| Formula | Space group | Case | Theory | Remark | Result |
|---|---|---|---|---|---|
| amorphous SiO$_{2}$ surface model (OH coverage = 4.1 nm⁻²) | - | band of the rock of CH3 bonded to Si (the higher in wavenumber of 2 such; 2 modes per cell) at the reacting site after the step O-H* + SiMe3(OEt) → O-SiMe2(OEt)* + CH4, 1.5 nm² cell | rev-vdW-DF2 | not checked against measurements; one small patch, and a learned potential made the glass; the product may have lower forms | absolute IR intensity A per cell (E-field perpendicular to the surface) 41 km/mol |
| reaction Ti(N(CH3)2)2Cl2* → Ti(N(CH3)2)Cl2* + N(CH3)2* on Si-terminated C54-TiSi2(111) precovered with 7.3 CH3 per nm² | - | 1.36 nm² cell | r²SCAN+rVV10//rev-vdW-DF2 | the same calculation in rev-vdW-DF2 missed its lab check on clean surfaces' barriers; the surface itself rearranges; the layer rearranges into a lower form than its reference; an adsorbed state may be short-lived; the layer has a lower arrangement that the search missed; counts from the reactant's rearranged layer; the top may be too high, as its layer is in a higher form than the reactant's; may include a further rebuilding of the surface; a lower path, on which other bonds change too, may exist | activation energy (E$_{a}$) relative to the adsorbed reactant state 3.34 eV |
| HfSiO4 | I41/amd | F on O's site next to a vacancy of Hf, charge 0, spin 1/2, about C1 symmetry, nucleus: O with 1 Si at 1.63 Å and 2 Hf at 2.11 to 2.28 Å, 2.82 Å from the atom with the most spin | DD-PBE0 on HSE06 geometries | this charge is never the stable one | isotropic hyperfine interaction with the oxygen-17 nucleus -4.45 MHz; electron–nuclear dipolar coupling constant T for ¹⁷O (A∥ = A$_{iso}$ + 2T) -3.98 MHz; quadrupolar coupling constant χ of oxygen-17 3.06 MHz; local spin population from Voronoi analysis 0.020 electrons |
| α-Ga2O3 (R-3c) with Nb on 3.12% of the Ga sites (1.3×10²¹ cm⁻³) | - | periodic array of neutral dopants, at the undoped r2SCAN lattice, no spin-orbit coupling | HSE06 on r²SCAN geometries | not checked against measurements | zone-folding-corrected conduction-band group velocity relative to the undoped band's, at the Fermi level that one electron per dopant would give 0.99; conduction-band spectral weight after unfolding, at the energy one electron per impurity atom would reach 96 %; projection of the conduction band onto Nb atoms at the Fermi energy for one electron per dopant atom 0.8 %; conduction-band character from the original atom on the dopant site before substitution, at the one-electron-per-dopant Fermi level 1.6 % |
| InMe3 adsorbed on Ge(100)-(2×1), with one SH and one H on each dimer, and every SH on the same side of the row | - | coverage 0.78 per nm², intact | HSE06-D3//r²SCAN+rVV10 | not checked against measurements; at best metastable, as a reacted form is lower in r2SCAN+rVV10 | adsorption energy (negative if bound) -0.80 eV |
| INT2 for aqueous NH$_{3}$-assisted Si–N hydrolysis of the Si3N4 model cluster Si(NHSiH$_{3}$)$_{2}$(NH$_{2}$)-NHSiH$_{3}$ | - | 3 further explicit waters, etchant at 1 mol/L, associative path; at this point: adduct | B3LYP-D4/C-PCM | - | Si-N bond distance (bond to the leaving group) 1.765 angstrom; internuclear separation R(Si–O) of the new bond 1.749 angstrom; angle between the newly formed bond and the leaving-group bond 94 deg |
| the reaction Si2Cl6* → SiCl2SiCl3* + Cl* on Ni-terminated δ-Ni2Si(100) (axes b < a < c) precovered with 3.8 CO per nm² | - | 1.05 nm² cell | harmonic transition-state theory on RPBE//rev-vdW-DF2 | the layer rearranges into a higher form than its reference, and a lower one may exist; any barrier to entering the layer is left out; DFT didn't follow the whole path; may be too fast, as any rise to the separated fragments isn't counted | log10 γ (reaction probability per gas-phase collision with the surface, no blocking by the layer, 300 °C) -20.3 |
| interstitial C near the interface of SiO2 on the polar faces of 4H-SiC (model 3) | - | 4.9 Å into the amorphous SiO2 from interface 1, the Si face, (0001), of 4H-SiC against SiO2, bonded to 1 O + 1 Si at charge +2, bonded to 1 O + 2 Si at charge -1 | TASK | one site in one model; includes a wider rearrangement of the stack; the same calculation in HSE06 missed its lab check | E$_{t}$ − E$_{v}$ (0/-1), 4H-SiC 2.71 eV |